At the HISS level, a vacancy of O next to a vacancy of O in α-quartz SiO2 (P3221) (net spin 1 μB at charge +1 and 0 μB at charge 0, in a metastable form at charge 0) (remark: one charge is never the lowest (negative U); such barriers missed their lab check, and real ones can be far lower) shows a classical capture barrier from the configuration-coordinate curves (electron capture at charge +1) of 0.54 eV and a Marcus capture barrier (electron capture at charge +1) of 0.44 eV.
According to ωB97M-V/C-PCM//B3LYP-D4, the aqueous cleavage of the Si-H bond of Si-H on the dimer of a nine-atom cage cut from Si(100) and capped with H (a cluster model of silicon) by F⁻ (3 additional explicit H₂O, etchant at 1 mol L⁻¹, associative reaction path) (remark: this method missed its lab check) has a Gibbs energy of the first transition state relative to the separated reactants (Si-F forms, 25 °C) of 67.4 kJ/mol, a Gibbs energy of the intermediate relative to the separated reactants (adduct, 25 °C) of 48.8 kJ/mol and a Gibbs energy of the second transition state relative to the separated reactants (Si-H breaks and H transfer, 25 °C) of 137.1 kJ/mol.
According to RPBE at r2SCAN's lattice, a defect pair of the H interstitial and a Zr dopant on a Sc site in cubic scandia (#206) (charge 0, C1 symmetry, local vibrational mode: the 2nd highest of 3) has a harmonic wavenumber (80-site cell, one k-point) of 1294 cm-1.
According to DD-r2SCAN, a Cr dopant on an In site in zinc-blende indium phosphide (spin magnetic moments of 2 and 3 μB in charge states +1 and 0, respectively) (remark: may be a broken-symmetry spin state) has a mass-weighted displacement ΔQ between the charge states (+1/0) of 2.38 amu^½ Å and a largest displacement of an atom between the charge states (+1/0) of 0.15 Å.
According to r2SCAN+rVV10, titanium-doped HfO$_2$ in the polar Pca2_1 phase, Ti on 6.25% of cation sites (polar-phase (111) in-plane lattice, ε$_∥$ = -2%, this phase in its lowest-energy epitaxial orientation, single quasirandom Hf$_{30}$Ti$_2$O$_{64}$ supercell) has a volume per cation site of 32.03 Å³ and a mean in-plane stress (positive if tensile) of -8.9 GPa.
At the r2SCAN+rVV10 level, the reaction HCl(g) → Cl(surface) + 1/2 H2(g) on initially bare 4H-SiC(11-20), after adsorbing 18.6 Cl per nm² (1.07 nm² cell) (remark: this method missed its lab check on metals; a rebuilt layer, which a real surface needn't reach) shows a mean reaction energy (from zero up to this coverage) of -0.62 eV.
At the r2SCAN on r2SCAN+rVV10 geometries level, a Mo atom (bonded to 6 F, and to O of the surface) of intact adsorbed MoF6 on hydroxylated wurtzite ZnO(0001) surface with 5.6 OH per nm² in bridge sites (coverage = 0.92/nm2) (remark: the slab has an unscreened polarization field; partly dissociated, with a bond stretched by over 18%; a bond of the surface opens) shows a Bader charge of Mo (ground state) of 3.03 e.
At the LAK on r2SCAN geometries level, an O atom (bonded to 2 Ga and 1 Zn; 3.30 Å from the defect) at interstitial H (charge +1; as a hydroxyl; nearest metals Zn at 2.6 Å, Ga at 2.8 Å, In at 2.8 Å, In at 2.8 Å and Ga at 2.9 Å) in amorphous In-Ga-Zn oxide (In:Ga:Zn = 2:1:3) (remark: such values missed their lab check; a learned potential made the glass; includes a lasting rearrangement of the glass) shows a quadrupole coupling C_Q of ¹⁷O of 3.71 MHz.
At the DD-r2SCAN level, a defect pair of a Si dopant on a Ga site and a Mg dopant on a Ga site in monoclinic gallium(III) oxide (global-minimum configuration found for each charge state) (remark: not checked against measurements) shows a transition level above valence band (+1/0) of 1.25 eV, a pressure coefficient of the transition level's height above the valence band (+1/0) of -8 meV/GPa and a pressure coefficient of the transition level's depth below the conduction band (+1/0) of 53 meV/GPa.
At the HSE06 on r2SCAN geometries level, an O atom (neighbours Ga at 1.87 Å (which has 4 O), Zn at 1.95 Å (4 O), In at 2.07 Å (4 O); 3.2 Å from the defect) at an O vacancy (charge +2; the missing O was bonded to 1 In and 2 Ga; nearest metals In at 1.9 Å, Ga at 2.2 Å, Ga at 2.7 Å, Ga at 3.4 Å and Ga at 3.5 Å) in amorphous In-Ga-Zn oxide (In:Ga:Zn = 3:2:1) (remark: such values missed their lab check; a learned potential made the glass; includes a lasting rearrangement of the glass; the sign means little, as η is near 1) shows a quadrupole coupling C_Q of ¹⁷O of 4.35 MHz and a field-gradient asymmetry η of 0.91.
According to DD-PBE0 on HSE06 geometries, La on Hf's site next to N on O's site in HfZrO4 (Pc) (polar orthorhombic phase, Hf and Zr in alternate (001) planes, charge +1, spin 1/2, on the O site with 2 Hf and 2 Zr at a mean 2.19 Å, about C1 symmetry, nucleus: La with 7 O at 2.27 to 2.77 Å and 1 N at 2.64 Å, part of the defect, 2.64 Å from the atom with the most spin) (remark: this charge is never the stable one; the isotropic part lacks core polarization) has an isotropic ¹³⁹La hyperfine coupling a of -8.96 MHz and an axial ¹³⁹La hyperfine coupling b (A∥ = a + 2b) of -2.51 MHz.
At the r2SCAN meta-GGA level, interstitial B at the Σ3 (111)[1-10] STGB in fluorite NiSi$_2$ (one impurity atom per 0.88 nm²) (remark: not checked against measurements; on the faces it's nearly two separate defects) shows a Rice-Wang change in the work of separation per solute atom (negative if embrittling) (solute left where the cleavage finds it) of 1.21 eV, a change in the work of separation per area (solute left where the cleavage finds it) of 0.22 J/m² and a free-surface segregation energy from an interstitial site in bulk NiSi2 (negative if bound) (solute left where the cleavage finds it) of -2.18 eV.
According to r2SCAN+rVV10//rev-vdW-DF2, CH$_2$CH adsorbed on the Rh (100) facet (remark: the same calculation in rev-vdW-DF2 missed its lab check) has a formation energy (against CH4(g) and H2(g)) of 1.28 eV.
According to HSE06 on r2SCAN geometries, an O atom (bonded to 2 In and 1 Ga; 3.70 Å from the defect) at an O vacancy with one H 2.5 Å away (charge -1; as H on metal; the missing O was bonded to 2 Ga and 1 Zn; the metals nearest to the vacant site are Ga at 1.4 Å, Zn at 1.6 Å, Ga at 2.9 Å, Ga at 3.4 Å and Zn at 3.4 Å) in amorphous In-Ga-Zn oxide (In:Ga:Zn = 2:3:1) (remark: such values missed their lab check; a learned potential made the glass; metals trap two of the electrons, and in HSE06 such forms are almost never as stable as charge +1) has a quadrupole coupling C_Q of ¹⁷O of 5.42 MHz.
According to r2SCAN meta-GGA, an O atom (bonded to 1 In, 1 Ga and 1 Zn; 2.82 Å from the defect) at interstitial H (charge -1; as H on metal; nearest metals Zn at 1.7 Å, In at 1.8 Å, Ga at 2.8 Å, Ga at 2.9 Å and Ga at 3.4 Å) in amorphous InGaZnO_x (In/Ga/Zn molar ratio 1/4/1) (remark: not checked against measurements; a learned potential made the glass; usually not the lowest form at this charge; without the cell's charged background, about 0.2 eV higher per unit of positive charge; with the core hole its sign may differ) has an initial-state O 1s binding-energy shift (relative to its element's mean in the defect-free film) of -0.45 eV and an initial-state O 1s binding-energy shift (relative to the same atom without the defect) of -0.15 eV.
According to HISS, a Fe dopant on a Ti site in anatase (titanium dioxide) (spin magnetic moments of 4 and 3 μB in charge states +2 and +1, respectively) (remark: the same atoms are lower as another defect; the spin is unsure; a lower electronic state was found; from an extrapolated curve; such barriers missed their lab check, and real ones can be far lower) has a classical capture barrier from the configuration-coordinate curves (electron capture at charge +2) of 0.69 eV.
At the ωB97M-V/C-PCM//B3LYP-D4 level, the aqueous reaction with reactants H$_2$O and Zn(OH)(SH)(H$_2$O)$_2$ and products H$_2$S and Zn(OH)$_2$(H$_2$O)$_2$ (solutes in molecular (undissociated) form, 1 M in pure water, implicit solvation only) (remark: checked against only a few measurements) shows a Gibbs energy of reaction at 25 °C of 52.8 kJ/mol.
At the HSE06 on r2SCAN geometries level, H interstitial at the Ga-core Lomer dislocation in gallium phosphide (GaP) (#216) (Burgers vector 1/2⟨110⟩, line along ⟨110⟩, glide plane (001), core structure: 5/7 ring, one defect per 15.4 Å of line) (remark: the same calculation in r2SCAN missed its lab check in Si; includes the potential of a charged line, which depends on the cell; the crystal between the cell's cores is strongly sheared) shows a binding energy to the dislocation (positive if they attract, charge +1) of 1.70 eV.
According to r2SCAN molecular dynamics, one impact of a neutral 50 eV Ar atom on NH$_2$- and NH-terminated a-Si$_3$N$_4$ (rearranged structure) (incident 75° off normal, on a line 0.93 Å from H 0.8 Å below the top and 1.55 Å from N 1.4 Å below the top, slab at 0 K) (remark: not checked against measurements; one trajectory, not a mean; a learned potential made the glass) has a number of the slab's bonds left broken of 0.00.
According to r2SCAN+rVV10, the antipolar Pbca phase of Hf$_{0.5}$Zr$_{0.5}$O$_2$ with Ba substituted on 6.25% of the cation sites and 3.12% of the O sites vacant for charge compensation (polar-phase (001) in-plane lattice, ε$_∥$ = +2%, this phase in its lowest-energy epitaxial orientation, single quasirandom Hf$_{15}$Zr$_{15}$Ba$_2$O$_{62}$ supercell) (remark: not checked against measurements) has an energy relative to the polar Pca21 film of -40.9 meV per formula unit.
At the G0W0@ωB97X-D3(BJ)//ωB97X-D3(BJ) level, gaseous Si(iBu)F3 (name: trifluoro(isobutyl)silane) shows a binding energy of occupied level 7 (counted from the highest, with levels of like energy grouped) of 15.1 eV, a binding energy of occupied level 8 (counted from the highest, with levels of like energy grouped) of 15.4 eV, a binding energy of occupied level 9 (counted from the highest, with levels of like energy grouped) of 15.5 eV, a binding energy of occupied level 10 (counted from the highest, with levels of like energy grouped) of 15.8 eV, a binding energy of occupied level 11 (counted from the highest, with levels of like energy grouped) of 15.9 eV and a binding energy of occupied level 12 (counted from the highest, with levels of like energy grouped) of 16.5 eV.
At the rev-vdW-DF2 level, Ru(CO)4 adsorbed on Ru/Si-terminated CsCl-type RuSi(110) precovered with 16.5 Ru per nm² (slab cell with a surface area of 0.97 nm²) (remark: the program warned about an electronic state; an adsorbed state may be short-lived; it may split as it lands) shows a net Bader charge on the adsorbate of -1.27 e, a work function change on adsorption of 0.38 eV and a highest harmonic wavenumber of the adsorbate of 2015 cm-1.
According to LAK on r2SCAN geometries, a Zn atom (bonded to 5 O at 1.92 to 2.39 Å) in amorphous In-Ga-Zn oxide (In:Ga:Zn = 1:1:4) (defect-free, quenched sample 5) (remark: such values missed their lab check; a learned potential made the glass) has a quadrupole coupling C_Q of ⁶⁷Zn of -27.4 MHz.
At the r2SCAN+rVV10 level, a free-standing (011) film of 12 cation layers cut from polar orthorhombic (Pca21) ZrO2 (polar axis c, bare) (remark: not checked against measurements; it may have no barrier to the lower form; only metastable) shows a mean bond length in cation layer 7 (counted from the polarization's positive face) of 2.132 Å, a mean bond length in cation layer 8 (counted from the polarization's positive face) of 2.135 Å, a mean bond length in cation layer 9 (counted from the polarization's positive face) of 2.130 Å, a mean bond length in cation layer 10 (counted from the polarization's positive face) of 2.133 Å, a mean bond length in cation layer 11 (counted from the polarization's positive face) of 2.133 Å and a mean bond length in cation layer 12 (counted from the polarization's positive face) of 2.091 Å.
According to DD-RSH-CAM, an Er dopant on a Si site in silicon carbodiimide nitride (Si$_2$CN$_4$) (#41) has a distance from the Er atom to its nearest neighbour, N (charge +3) of 2.28 Å, a displacement of the Er atom from the lattice site (charge +3) of 2.05 Å, a distance from the Er atom to its nearest neighbour, N (charge +2) of 2.28 Å, a displacement of the Er atom from the lattice site (charge +2) of 1.97 Å, a distance from the Er atom to its nearest neighbour, N (charge 0) of 2.14 Å and a displacement of the Er atom from the lattice site (charge 0) of 0.53 Å.
According to G0W0@ωB97X-D3(BJ)//ωB97X-D3(BJ), gaseous AlH2(NH3) (name: amminedihydridoaluminium) (remark: not checked against measurements) has a binding energy of occupied level 7 (counted from the highest, with levels of like energy grouped) of 18.8 eV and a binding energy of occupied level 8 (counted from the highest, with levels of like energy grouped) of 30.0 eV.
According to rev-vdW-DF2, *CHCHO + *O → *CHCO + *OH on Ir(100) (remark: not checked against measurements) has a reaction energy (each species adsorbed separately) of -0.23 eV.
At the LAK with a full core hole on r2SCAN geometries level, an O atom (neighbours Ga at 1.80 Å (which has 4 O), Zn at 1.91 Å (2 O), In at 2.12 Å (5 O); 3.22 Å from the defect) at an O vacancy (charge 0; the missing O was bonded to 2 In, 1 Ga and 1 Zn; nearest metals Ga at 1.6 Å, Zn at 1.7 Å, In at 2.5 Å, In at 3.2 Å and Ga at 3.8 Å) in low-density a-InGaZnO$_4$ model with ρ = 5.24 g·cm⁻³ (smeared by 1 eV, energy axis anchored to the peak position measured for ZnO) (remark: not checked against measurements; a learned potential made the glass) shows a peak cross-section of the O K-edge absorption (1st of 3 peaks) of 0.99 Mb, a peak cross-section of the O K-edge absorption (2nd of 3 peaks) of 0.68 Mb and a peak cross-section of the O K-edge absorption (3rd of 3 peaks) of 0.51 Mb.
At the PBE0-D3(BJ)/SMD//B3LYP-D4 level, Si-Si bond cleavage in SiF$_3$-SiH$_3$ (a cluster model of silicon) by NH$_2$O⁻ in aqueous solution (3 additional explicit H₂O, etchant at 1 mol L⁻¹, associative reaction path) (remark: this method missed its lab check) shows a Gibbs energy of the fourth transition state relative to the separated reactants (Si-O forms, 25 °C) of -37.2 kJ/mol, a Gibbs energy of the fourth intermediate relative to the separated reactants (adduct, 25 °C) of -52.2 kJ/mol, a Gibbs energy of the fifth transition state relative to the separated reactants (Si-Si breaks, 25 °C) of -26.5 kJ/mol, a Gibbs energy of the fifth intermediate relative to the separated reactants (with the bond broken and a new group on the center, 25 °C) of -51.5 kJ/mol, a Gibbs energy of the sixth transition state relative to the separated reactants (H transfer, 25 °C) of -52.3 kJ/mol and a Gibbs energy of the product complex relative to the separated reactants (25 °C) of -151.0 kJ/mol.
According to rev-vdW-DF2, the band of the symmetric Mo-C stretch of CH2 bonded to C and three Mo (mixed with the skeletal bend at Mo bonded to C and 10 Mo; one mode per cell) at the reacting site after the step Et* → CH2=CH2* + H* (earlier: Et is adsorbed alone) on uncovered (110) face of molybdenum (1.1 nm² per periodic cell) (remark: the product may have lower forms) has a mean length of the stretching bonds of 2.393 Å.
At the ωB97M-V//ωB97X-D3(BJ) level, gas-phase HI activation by Mo(C$_6$H$_6$)(CO)$_2$ through oxidative addition to yield MoH(C$_6$H$_6$)I(CO)$_2$ (remark: this method missed its lab check on transition metals' reaction enthalpies; the path may end in a higher isomer of the product) shows a reaction enthalpy at 298 K of -195.0 kJ/mol, a Gibbs energy of reaction at 100 °C and 1 bar of -139.9 kJ/mol, a Gibbs energy of reaction at 200 °C and 1 bar of -124.7 kJ/mol, a Gibbs energy of reaction at 300 °C and 1 bar of -109.5 kJ/mol and a Gibbs energy of reaction at 400 °C and 1 bar of -94.4 kJ/mol.
At the HISS level, an O vacancy near the interface of SiO2 on Si0.75Ge0.25(001) strained to Si (0.9 Å into the Si0.75Ge0.25 from interface 1, total charge 0, reaction: among the atoms of Si-Si + NH3, a step that breaks N-H and forms Si-H) (remark: one path at one site in one model; a more direct path may be much lower; not checked against measurements) shows a forward barrier of 0.44 eV and a reverse barrier of 0.98 eV.